Computed values

DFT (r2SCAN) run on In-Ga-Zn oxide (amorphous, 2:1:1 metal atomic ratio), Zn atom (bonded to 4 O at 1.90 to 2.08 Å), defect-free, melt-quenched sample 3 (remark: such values missed their lab check; a learned potential made the glass) finished: ⁶⁷Zn quadrupolar coupling constant C_Q = -24.2 MHz, quadrupolar asymmetry = 0.49
RPBE on rescaled r2SCAN geometries run on W in Im-3m, P trapped at a vacancy, P next to 14 W, including the vacancy's formation, P taken from PH3 with release of H2 (remark: not checked against measurements) finished: dissolution energy neglecting zero-point vibrations = 1.47 eV, heat of solution with the ZPE correction calculated in r2SCAN = 1.26 eV